With PBE, we obtain for delafossite CoPdO2(11-20) (5.7 Å thick) a mean nearest-neighbor separation of 1.892 angstrom, a film thickness measured between the outermost atomic centers of 4.258 angstrom and a minimum nearest-neighbour distance of 1.842 angstrom. Calculations on the (11-20) surface of CdCuS2 (P3m1) (5.7 Å film) with PBEsol yield a mean nearest-neighbor separation of 2.271 angstrom, a film thickness measured between the outermost atomic centers of 4.437 angstrom and a minimum nearest-neighbour distance of 2.189 angstrom. Calculations on a sheet of Hf4P2SeS3Cl2 with PBEsol yield a mean nearest-neighbor separation of 2.530 angstrom, an out-of-plane distance between the outermost atoms of 3.161 angstrom, an a-axis length of 7.276 angstrom, a lattice constant b of 12.65 angstrom, an average distance d_avg from S to the 3 nearest atoms of 2.533 angstrom and an average distance d_avg from Se to the 3 nearest atoms of 2.624 angstrom. With PBEsol, we obtain for Ca2NBr(11-20) (R-3m) (3.7 Å thick) a mean nearest-neighbor separation of 2.378 angstrom, a film thickness measured between the outermost atomic centers of 2.501 angstrom and a minimum nearest-neighbour distance of 2.184 angstrom. Calculations on In3NPAs(100) (Imm2) (4.0 Å thick) with PBEsol yield a mean nearest-neighbor separation of 2.305 angstrom, a film thickness measured between the outermost atomic centers of 4.470 angstrom and a minimum nearest-neighbour distance of 2.058 angstrom. With PBEsol, we obtain for the (11-20) surface of In4GaPAs4 (R3m) (8.4 Å film) a mean nearest-neighbor separation of 2.536 angstrom, a film thickness measured between the outermost atomic centers of 7.116 angstrom and a minimum nearest-neighbour distance of 2.317 angstrom. With PBEsol, we obtain for Sn2CuCo(10-10) (P-3m1) (6.9 Å thick) a mean nearest-neighbor separation of 2.496 angstrom, a film thickness measured between the outermost atomic centers of 5.311 angstrom and a minimum nearest-neighbour distance of 2.482 angstrom. With PBEsol, we obtain for α-cristobalite SiO2(001) (P41212) (8.8 Å thick) a mean nearest-neighbor separation of 1.592 angstrom, a film thickness measured between the outermost atomic centers of 7.902 angstrom and a minimum nearest-neighbour distance of 1.524 angstrom. Calculations on CdPbTe2(11-20) (R-3m) (8.8 Å thick) with PBEsol yield a mean nearest-neighbor separation of 2.860 angstrom, a film thickness measured between the outermost atomic centers of 7.430 angstrom and a minimum nearest-neighbour distance of 2.786 angstrom. Calculations on a sheet of Sn3S4Se2 (Cm) (1 layer) with PBE+D3(BJ) yield a mean nearest-neighbor separation of 2.614 angstrom, an out-of-plane distance between the outermost atoms of 3.134 angstrom, an a-axis length of 3.719 angstrom and a lattice constant b of 19.30 angstrom. Calculations on CsCl-type PdLi(110) (4.2 Å thick) with PBEsol yield a mean nearest-neighbor separation of 2.614 angstrom, a film thickness measured between the outermost atomic centers of 2.806 angstrom and a minimum nearest-neighbour distance of 2.614 angstrom. With PBE+D3(BJ), we obtain for an atomically thin sheet of SnHfS2Se2 (Pm) (1-layer slab) a mean nearest-neighbor separation of 2.582 angstrom, an out-of-plane distance between the outermost atoms of 3.117 angstrom, an a-axis length of 3.663 angstrom and a lattice constant b of 6.548 angstrom. Calculations on the (11-20) surface of TaWMo (P3m1) (4.5 Å film) with PBE yield a mean nearest-neighbor separation of 2.593 angstrom, a film thickness measured between the outermost atomic centers of 2.316 angstrom and a minimum nearest-neighbour distance of 2.558 angstrom. With PBE, we obtain for W5HfN6(10-10) (P-31m) (4.3 Å thick) a mean nearest-neighbor separation of 2.094 angstrom, a film thickness measured between the outermost atomic centers of 2.781 angstrom and a minimum nearest-neighbour distance of 2.052 angstrom. With LDA, we obtain for CuPt-ordered In0.5Ga0.5Sb(11-20) (R3m) (4.4 Å thick) a mean nearest-neighbor separation of 2.625 angstrom, a film thickness measured between the outermost atomic centers of 2.990 angstrom and a minimum nearest-neighbour distance of 2.574 angstrom. With PBE, we obtain for AlGa2N3(11-20) (P3m1) (4.8 Å thick) a mean nearest-neighbor separation of 1.863 angstrom, a film thickness measured between the outermost atomic centers of 3.343 angstrom and a minimum nearest-neighbour distance of 1.807 angstrom. With PBEsol, we obtain for InBNSb(11-20) (P3m1) (7.2 Å thick) a mean nearest-neighbor separation of 1.819 angstrom, a film thickness measured between the outermost atomic centers of 6.045 angstrom and a minimum nearest-neighbour distance of 1.365 angstrom. With PBEsol, we obtain for θ-TaN(11-20) (P-6m2) (8.8 Å thick) a mean nearest-neighbor separation of 2.144 angstrom, a film thickness measured between the outermost atomic centers of 7.137 angstrom and a minimum nearest-neighbour distance of 2.051 angstrom. Calculations on WTiGe2Si2(100) (C2) (4.2 Å thick) with PBEsol yield a mean nearest-neighbor separation of 2.569 angstrom, a film thickness measured between the outermost atomic centers of 2.661 angstrom and a minimum nearest-neighbour distance of 2.557 angstrom. Calculations on Zn2SrSi2(010) (Imm2) (4.4 Å thick) with PBE yield a mean nearest-neighbor separation of 2.623 angstrom, a film thickness measured between the outermost atomic centers of 2.737 angstrom and a minimum nearest-neighbour distance of 2.385 angstrom. With PBE, we obtain for the (11-20) surface of GaAlP2 (P3m1) (7.8 Å film) a mean nearest-neighbor separation of 2.340 angstrom, a film thickness measured between the outermost atomic centers of 6.197 angstrom and a minimum nearest-neighbour distance of 2.311 angstrom. Calculations on δ-WN(11-20) (P-6m2) (14.2 Å thick) with PBEsol yield a mean nearest-neighbor separation of 2.142 angstrom, a film thickness measured between the outermost atomic centers of 12.64 angstrom and a minimum nearest-neighbour distance of 2.086 angstrom. Calculations on C2Si(11-20) (P3m1) (8.8 Å thick) with r²SCAN yield a mean nearest-neighbor separation of 1.664 angstrom, a film thickness measured between the outermost atomic centers of 7.675 angstrom and a minimum nearest-neighbour distance of 1.425 angstrom. With PBEsol, we obtain for a (110) slab of osbornite (TiN) (8.9 Å thick) a mean nearest-neighbor separation of 2.033 angstrom, a film thickness measured between the outermost atomic centers of 7.376 angstrom and a minimum nearest-neighbour distance of 1.976 angstrom. Calculations on the (110) surface of IrCuAl2 (Cmme) (4.3 Å film) with PBE yield a mean nearest-neighbor separation of 2.513 angstrom, a film thickness measured between the outermost atomic centers of 2.364 angstrom and a minimum nearest-neighbour distance of 2.493 angstrom. Calculations on baddeleyite-type TaNO(010) (7.6 Å thick) with PBE yield a mean nearest-neighbor separation of 1.976 angstrom, a film thickness measured between the outermost atomic centers of 6.540 angstrom and a minimum nearest-neighbour distance of 1.901 angstrom. With PBE, we obtain for WTaO4(010) (Cmmm) (14.2 Å thick) a mean nearest-neighbor separation of 1.985 angstrom, a film thickness measured between the outermost atomic centers of 13.90 angstrom and a minimum nearest-neighbour distance of 1.869 angstrom. Calculations on the (100) surface of Ga4AlP5 (I-4m2) (3.9 Å film) with PBEsol yield a mean nearest-neighbor separation of 2.285 angstrom, a film thickness measured between the outermost atomic centers of 2.831 angstrom and a minimum nearest-neighbour distance of 2.279 angstrom. With PBE, we obtain for MoTi(001) (P21/m) (15.2 Å thick) a mean nearest-neighbor separation of 2.589 angstrom, a film thickness measured between the outermost atomic centers of 13.57 angstrom and a minimum nearest-neighbour distance of 2.456 angstrom. With PBE, we obtain for the (100) surface of Pb5SSe4 (Immm) (6.5 Å film) a mean nearest-neighbor separation of 2.986 angstrom, a film thickness measured between the outermost atomic centers of 4.285 angstrom and a minimum nearest-neighbour distance of 2.895 angstrom. With PBE, we obtain for the (001) surface of C54 TiGe2 (Fddd) (8.8 Å film) a mean nearest-neighbor separation of 2.620 angstrom, a film thickness measured between the outermost atomic centers of 6.796 angstrom and a minimum nearest-neighbour distance of 2.583 angstrom. Calculations on w-BN(11-20) (P63mc) (7.7 Å thick) with LDA yield a mean nearest-neighbor separation of 1.486 angstrom, a film thickness measured between the outermost atomic centers of 6.222 angstrom and a minimum nearest-neighbour distance of 1.404 angstrom.